Simulation summary

HSE06 run on cubic boron nitride, Cr at the B position, charge -2, spin 5/2, about Td symmetry, nucleus: B with 4 N at 1.55 to 1.57 Å, 3.61 Å from the atom with the most spin, mean of 6 alike (remark: in a test radical the isotropic part was over 25% off the all-electron value) finished: isotropic ¹¹B hyperfine coupling a = -0.11 MHz, axial ¹¹B hyperfine coupling b (A∥ = a + 2b) = 0.48 MHz